First-principles data

## α-cristobalite SiO2(101) slab with 4.9 single Si–OH groups per square nanometer of surface, reaction B-O-H* + SiH3(NiPr2) → B-O-SiH3* + HNiPr2 (next cycle's ligand exchange; following O-H* + BCl3 → O-BCl2* + HCl and then O-BCl2* + H2O → O-BCl(OH)* + HCl and then O-BCl(OH)* + H2O → O-B(OH)2* + HCl; the grafted B is bonded to one O of the surface), 1.63 nm² supercell
r2SCAN+rVV10 results
highest occupied level of the slab (before the step, relative to vacuum): -8.05 eV
lowest unoccupied level of the slab (before the step, relative to vacuum): -1.42 eV
highest occupied level of the slab (after the step, with any gaseous product gone, relative to vacuum): -8.04 eV
lowest unoccupied level of the slab (after the step, with any gaseous product gone, relative to vacuum): -1.46 eV